DFT results

Task: estimate the PBEsol on rescaled r²SCAN geometries result for F trapped at a vacancy of Ti in TiB2 in P6/mmm (remark: not checked against measurements).
Answer: log₁₀ cv for 50% F trapping at 100 °C (cv in vacancies per host atom) -44.5, log₁₀ cv for 50% F trapping at 400 °C (cv in vacancies per host atom) -25.2 and log₁₀ cv for 50% F trapping at 800 °C (cv in vacancies per host atom) -16.3